DFT results

PbZnSeTe [R3m] by PBE => lowest optical phonon frequency at Γ (imaginary shown as negative) 19.17 1/cm
K2ClBr [R-3m], (0001) plane strained biaxially by +1.5% by PBE => lowest optical phonon frequency at Γ (imaginary shown as negative) 77.10 1/cm
TaNbC2 [P-3m1] by PBE => lowest optical phonon frequency at Γ (imaginary shown as negative) 81.89 1/cm
Cd5Zn2SSe6 [R3m] by Stillinger-Weber (force field) => lowest optical phonon frequency at Γ (imaginary shown as negative) 29.42 1/cm
trigonal Te [P3221], +1.6% biaxial strain in the (0001) plane, other dimensions held by PET-MAD-S 1.6+D3(BJ) (machine-learned potential) => lowest optical phonon frequency at Γ (imaginary shown as negative) 85.15 1/cm
GaB2N2P [Cm] by rVV10 => lowest optical phonon frequency at Γ (imaginary shown as negative) -85.56 1/cm
AlIn2GaAs4 [P-42m], -0.8% uniaxial strain along [001] by r2SCAN => lowest optical phonon frequency at Γ (imaginary shown as negative) 55.36 1/cm
Pt7Ge2Si2 [P3m1] by SevenNet-l3i5 (machine-learned potential) => lowest optical phonon frequency at Γ (imaginary shown as negative) -48.63 1/cm
CuSnO2 [P4mm] by PBE+D3(BJ) => lowest optical phonon frequency at Γ (imaginary shown as negative) 148.1 1/cm
cubic strontium titanate, (001) plane strained biaxially by +2% by PBE => lowest optical phonon frequency at Γ (imaginary shown as negative) -225.8 1/cm, average high-frequency dielectric constant 6.418, isotropically averaged refractive index n(λ → ∞) 2.533, refractive index difference ne − no 0.033 [experimental value: unstrained SrTiO3 (Pm-3m): electronic permittivity 6.1 (from refractive index squared); unstrained SrTiO3 (cubic, Pm-3m): refractive index 2.41 (mean index); unstrained SrTiO3 (phase not stated): size of the birefringence 0.0024 (single crystal, fully 18O-substituted, approximate low-temperature maximum, under 1.40 kV/cm along [110], rotating analyzer)]
NbV3O8 [C222] by SevenNet-l3i5 (machine-learned potential) => lowest optical phonon frequency at Γ (imaginary shown as negative) -370.6 1/cm
GeSi5 [P3m1], at 1 GPa by PET-MAD-S 1.6 (machine-learned potential) => lowest optical phonon frequency at Γ (imaginary shown as negative) 57.92 1/cm
GeIn2S2Te2 [Imm2] by PET-OMat-S (machine-learned potential) => lowest optical phonon frequency at Γ (imaginary shown as negative) -134.1 1/cm
Sb2Se2Te [R-3m], (0001) plane strained biaxially by +2% by PET-OMAD-S+D3(BJ) (machine-learned potential) => lowest optical phonon frequency at Γ (imaginary shown as negative) 61.28 1/cm
GeSi8C [Imm2] by PBE => lowest optical phonon frequency at Γ (imaginary shown as negative) 75.44 1/cm
InGaP2 [P3m1] by PBE => lowest optical phonon frequency at Γ (imaginary shown as negative) 61.97 1/cm